Computed values

| Crystal | Space group | Case | Functional | Resistivity ρ at 300 K [micro-ohm cm] | experiment |
|---|---|---|---|---|---|
| fcc calcium metal | Fm-3m, no. 225 | - | PBEsol | 9.7 | resistivity = 3.43 μΩ cm (fcc, 273 K) |
| IrLaSi3 | I4mm, no. 107 | under biaxial strain of -2% in the (001) plane | PBEsol | 23.2 | - |